SiH2 adsorbate on (021)-oriented C49 TiSi2 terminated by its Si plane (lattice constants a < c < b) by RPBE//rev-vdW-DF2 (remark: the same calculation in rev-vdW-DF2 missed its lab check) -> formation energy with SiH4(g) and H2(g) as reference states -0.12 eV
CH3CHCH adsorbed on Al/Co-terminated CoAl(110) by RPBE//rev-vdW-DF2 (remark: the same calculation in rev-vdW-DF2 missed its lab check) -> formation energy with CH4(g) and H2(g) as reference states 2.98 eV
oxygen interstitial (O_i) in a-In-Ga-Zn-O with In:Ga:Zn = 1:1:2, at a site where it rests at charge 0 as a peroxide ion, with O bonded to Ga at 1.89 Å, Ga at 1.97 Å, and O bonded to Zn at 2.10 Å, In at 2.14 Å, Fermi level at the conduction band minimum, against ½O2 by HISS (remark: a learned potential made the glass; not checked against measurements, and a related check on crystals missed; one site in one model; includes a lasting rearrangement of the glass) -> formation energy in charge state -2 -1.81 eV
near-interfacial H_i defect in an a-HfO2/a-InGaZnO4 stack, 1.0 Å into the amorphous InGaZnO4 from interface 1, bonded to 1 O at charge +1, bonded to 1 In + 1 Zn at charge -1, Fermi level at the VBM of amorphous InGaZnO4, against H2 molecules by HSE06 hybrid DFT (remark: one site in one model; not checked against measurements) -> defect formation energy in charge state +1 -3.23 eV, defect formation energy in charge state -1 3.59 eV
AlH(CH3) adsorbed on Al-terminated θ-CuAl2(001) precovered with 2.2 acac per nm², 1.83 nm² cell, acac: acetylacetonate by optB88-vdW//rev-vdW-DF2 (remark: the same calculation in rev-vdW-DF2 missed its lab check on clean surfaces; the surface itself rearranges; the layer has a lower arrangement that the search missed) -> E_f relative to Al(s) and CH4(g) -0.49 eV
near-interfacial H_i defect in an a-HfO2/a-InGa3Zn2O8 stack, 6.3 Å into the amorphous InGa3Zn2O8 from interface 1, bonded to 1 O at charge +1, bonded to 1 Ga + 1 Zn at charge -1, Fermi level at the VBM of amorphous InGa3Zn2O8, against H2 molecules by r2SCAN meta-GGA (remark: one site in one model; not checked against measurements) -> defect formation energy in charge state -1 2.85 eV
GeO2/Ge(001) interface with a nearby oxygen vacancy, 0.1 Å into the amorphous GeO2 from interface 2, at a site bonded to 2 Ge, Fermi level at the VBM of Ge, against O2 molecules by r2SCAN meta-GGA (remark: one site in one model; not checked against measurements) -> defect formation energy in charge state 0 2.80 eV, defect formation energy in charge state -1 4.34 eV, defect formation energy in charge state -2 4.73 eV
adsorbed cyclo-C(CH2CH3)CH2CH2CHCH on the (0001) surface of ruthenium by rev-vdW-DF2 (remark: this method missed its lab check) -> formation energy with CH4(g) and H2(g) as reference states 4.43 eV